r2SCAN+U gives triclinic Cr3Sr4O9 (P1, no. 1) a mean on site force constant (Sr) of 125 N/m, a mean on site force constant (Cr) of 377 N/m and a mean on site force constant (O) of 180 N/m. r2SCAN and r2SCAN+rVV10 gives Bi2AsS2 (C2/m) a static dielectric constant of 41.3.